HISS predicts that carbon on the silicon site in alpha-quartz silica (M_tot = 1 μ_B at q = +1, M_tot = 0 μ_B at q = 0) (remark: such values missed their lab check) has a vertical emission energy if radiative (electron capture at charge +1) of 4.42 eV and a vertical photoionization energy (hole release from charge +1) of 4.55 eV.
HISS gives chromium on the hafnium site in baddeleyite-type hafnium oxide (M_tot = 2 μ_B at q = 0, M_tot = 3 μ_B at q = -1) (remark: the host also self-traps holes; such values missed their lab check) a vertical emission energy if radiative (hole capture at charge -1) of 0.48 eV and a vertical photoionization energy (hole release from charge 0) of 2.98 eV.